Computed values

compound & space group & case & functional & remark & result \\
\hline
a-SiO2 (4.1 OH/nm²) & - & band of the antisymmetric C-H stretch of CH3 bonded to O (6 modes per cell) at the reacting site after the step O-H* + Si(nPr)(OMe)3 → O-Si(OMe)3* + C3H8, cell area 1.5 nm² & r2SCAN+rVV10 & such values missed their lab check in r2SCAN+rVV10; one small patch, and a learned potential made the glass; the product may have lower forms & intensity-weighted centroid of the harmonic frequencies 3098 1/cm; fundamental frequency in the Morse oscillator model 2969 1/cm; harmonic band position after H → D exchange 2299 1/cm \\
ZrN & Fm-3m & added Ge atom, having taken the site of one N, which it pushed off & r2SCAN meta-GGA & - & q_Bader(Ge) -0.92 e; Ge magnetic moment 0 μ_B; relaxation volume 24.6 Å³; nearest Ge–N separation 1.85 Å \\
amorphous SrTiO3 & - & reaction Ti-O + NH3 → Ti-NH2 + H-O of one molecule with one Ti-O bond, lowest found in a search over such bonds & PBE0-D3(BJ) on r2SCAN+rVV10 geometries & barely checked against measurements; a learned potential made the glass; probably about 0.2 eV too low, to judge by coupled cluster on molecules; the search is unsure in glasses with a metal; the attacked bond doesn't fully break & relative TS energy ΔE_TS (w.r.t. the gas-phase reactant and guest-free glass) 0.00 eV \\
cubic BN (F-43m) doped with Si on 1.56% of the N sites (1.3×10²¹ cm⁻³) & - & ordered doping, neutral 3m-symmetry centers, lattice parameters constrained to undoped r2SCAN values, excluding spin-orbit coupling & LAK on r2SCAN geometries & not checked against measurements; another form is close in energy, and other methods may prefer it & theoretical mean energy of the lowest minority-spin Si p level in the gap (above the valence band edge) 1.72 eV; theoretical bottom of the lowest minority-spin Si p level in the gap (above the valence band edge) 1.54 eV; theoretical top of the lowest minority-spin Si p level in the gap (above the valence band edge) 1.94 eV; filling of the lowest minority-spin Si p level in the gap 100 %; share on Si of the lowest minority-spin Si p level in the gap 27 % \\
thermal-mode ALD of CoSi2, step 1 Co2(CO)8, step 2 SiHCl3, step 3 H2, on the Si-terminated CoSi2(111) growth surface & - & doses: 10 Pa for 2 s then 100 Pa for 10 s then 100 Pa for 10 s, with 5 s purges & a mean-field microkinetic model on rev-vdW-DF2 (worse than guessing on published processes) & this model missed its lab check; growth from the precursor alone may be false; the model has no sink for the precursor's carbon, so any that stays limits growth; unlimited, CVD-like growth from an endless supply of gas, off the film's composition, with solid C favoured & net Co GPC at 400 °C 65 atoms/nm²; net Si GPC at 400 °C 2.9 atoms/nm² \\
an O vacancy near the interface of SiO2 on the polar faces of GaN & - & 3.0 Å into the amorphous SiO2 from interface 1, the Ga face, (0001), of GaN against SiO2, total charge 0, reaction: among the atoms of Si-Si + a free H atom, a step that breaks Ga-O and forms Si-H & RPBE & one path at one site in one model; the start was held apart, and is no minimum; not checked against measurements & reactant-state energy relative to the neutral site and a H atom in vacuum -0.81 eV \\
AlCl2 adsorbed on the Al-terminated NiAl(100) surface & - & - & r2SCAN+rVV10//rev-vdW-DF2 & the same calculation in rev-vdW-DF2 missed its lab check & formation energy E_f with respect to solid aluminum and gaseous HCl and H2 -3.84 eV \\
reaction Ru(cymene)(chd)* → Ru(cymene)* + chd* on Ru(10-15) precovered with 5.9 CO per nm² & - & 1.69 nm² cell, chd: 1,3-cyclohexadiene, cymene: p-cymene & harmonic transition-state theory on RPBE//rev-vdW-DF2 & an adsorbate's ring lies on the surface, and has nearly left its metal; may be too fast, as any rise to the separated fragments isn't counted; the reactant is unbound in this method, so this means little & log10 of the forward rate constant in s⁻¹ at 200 °C 9.2; log10 of the forward rate constant in s⁻¹ at 300 °C 10.0; log10 of the forward rate constant in s⁻¹ at 400 °C 10.5 \\
reaction Ti(C6H6)2* → Ti(cyclo[CCHCHCHCHCH])(C6H6)* + H* on Si-terminated C54-TiSi2(111) precovered with 13.2 H per nm² & - & surface cell area 1.82 nm² & RPBE//rev-vdW-DF2 & the layer has a lower arrangement that the search missed; the surface itself rearranges; counts from the reactant's rearranged layer; the search may have missed a lower arrangement of the layer; may include a further rebuilding of the surface; any barrier to entering the layer is left out & energy of the activated complex relative to the reactant in the gas phase 1.60 eV \\
MgO (magnesium oxide) & - & Ni-for-Mg substitution, total magnetic moment 0 μB for q = +2 and 1 μB for q = +1 & DD-r2SCAN & a lower electronic state was found; such values missed their lab check & E_rel (q = +2, from the q = +1 geometry) 1.51 eV; S (q = +2, from the q = +1 geometry) 22; effective phonon frequency ħΩ for charge state +2 in the +2/+1 configuration coordinate diagram 64 meV; E_rel (q = +1, from the q = +2 geometry) 1.60 eV; S (q = +1, from the q = +2 geometry) 24; effective phonon frequency ħΩ for charge state +1 in the +2/+1 configuration coordinate diagram 60 meV \\
gaseous SiHCl(NH2)2 & - & - & ωB97X-D3(BJ) & - & μ 2.14 D \\
ordered Hf0.5Zr0.5O2 & Pc & defect pair of an Y-for-Hf substitution and a Sc-for-Hf substitution, polar orthorhombic phase, Hf and Zr in alternate (001) planes, charge -1, spin 1/2, about C1 symmetry, nucleus: Zr with 7 O at 2.04 to 2.24 Å, 2.14 Å from the atom with the most spin & r2SCAN on HSE06 geometries & this charge is never the stable one; the isotropic part lacks core polarization; in a test radical the isotropic part was over 25% off the all-electron value & b(⁹¹Zr) (axial hf coupling, A∥ = a + 2b) 0.36 MHz \\